Calculated properties

Q: What does r²SCAN give for InAlP$_2$ in the P-4m2 structure with 6.25% substitution of Al by C (6.8×10²⁰ cm⁻³) (ordered alloy, periodic array of neutral dopants, at the undoped r2SCAN lattice, site symmetry m) (remark: not checked against measurements; another form is close in energy, and other methods may prefer it)?
A: The mean NN distance d$_{NN}$ of C is 2.165 Å, the length of the shortest bond to carbon is 1.856 Å, the largest distance from C to a nearest neighbor is 3.054 Å, the C off-centering distance is 0.70 Å, the M$_{tot}$ per dopant is 1 μ_B and the average bond length of the replaced host atom before doping is 2.389 Å.